Calculated properties

Mo3Si [Pm-3n], Fe migration by the interstitial mechanism | r2SCAN | QTAIM charge of Fe in the ground-state configuration -0.68 e | Fe magnetic moment in the lowest-energy configuration 0 Bohr magnetons | relaxation volume Ω_rel of the lowest-energy state 16.5 Å^3 | nearest iron-molybdenum separation in the lowest-energy state 2.17 Å | nearest iron-silicon separation in the lowest-energy state 2.25 Å
added Fe atom in a-Si3N4, total cell charge +2, mean over cells of the lowest-energy site | r2SCAN (remark: a learned potential made the glass; the guest binds to a flaw of the glass in some cells) | Fe Bader charge 1.26 e | N↑ − N↓ 4 Bohr magnetons
TiAlN2 [I41/amd], Fe migration by the interstitial mechanism, an ordered alloy | r2SCAN | Bader charge on Fe at the saddle point -0.09 e | Fe magnetic moment at the saddle point 0 Bohr magnetons | saddle-point relaxation volume 18.6 Å^3 | shortest Fe–N separation in the transition-state geometry 1.76 Å | shortest Fe–Ti separation in the transition-state geometry 1.82 Å | shortest Fe–Al separation in the transition-state geometry 2.08 Å
TaN [P-6m2], Fe on N's site | r2SCAN | net Bader charge of iron -0.66 e | Fe site moment, m(Fe) 1.26 Bohr magnetons | Ω_rel 10.9 Å^3 | nearest Fe–Ta separation 2.33 Å | nearest Fe–N separation 2.93 Å
titanium aluminum nitride Ti2AlN [P63/mmc], substitutional iron on the aluminum site (Fe_Al) | r2SCAN | net Bader charge of iron -1.05 e | Fe site moment, m(Fe) 2.83 Bohr magnetons | Ω_rel -1.3 Å^3 | nearest Fe–Ti separation 2.81 Å | nearest Fe–Al separation 2.91 Å
HfN [Fm-3m], Fe migration by the vacancy mechanism, on Hf's site, paired with a vacancy of Hf | r2SCAN | QTAIM charge of Fe in the ground-state configuration 1.01 e | Fe magnetic moment in the lowest-energy configuration 3.10 Bohr magnetons | relaxation volume Ω_rel of the lowest-energy state -5.4 Å^3 | nearest iron-nitrogen separation in the lowest-energy state 2.24 Å
ditungsten nitride [I41/amd], diffusion of interstitial iron | r2SCAN | QTAIM charge of Fe in the ground-state configuration -0.83 e | Fe magnetic moment in the lowest-energy configuration 0 Bohr magnetons | relaxation volume Ω_rel of the lowest-energy state 14.0 Å^3 | nearest iron-tungsten separation in the lowest-energy state 2.10 Å